Task: estimate the r2SCAN result for monoclinic La8PdAg2 (C2/m).
Answer: absorption of a small sphere in water (400 to 700 nm) 20 μm²/μm³ and absorption of a small sphere in water (700 to 1350 nm) 3.8 μm²/μm³

Q: What does HSE06 give for triclinic AgPS4 (P-1)?
A: The calculated least direct gap is 1.55 eV and the calculated band gap with spin-orbit coupling is 1.16 eV.

Q: What does r2SCAN give for trigonal PbMnPtO6 (P-31c)?
A: The sizes of spin moments (with spin-orbit coupling, Mn) is 2.47 μB.

Q: What does r2SCAN give for monoclinic Ca2AgGa6 (C2/m)?
A: The elastic constant (C46) is -1.8 GPa.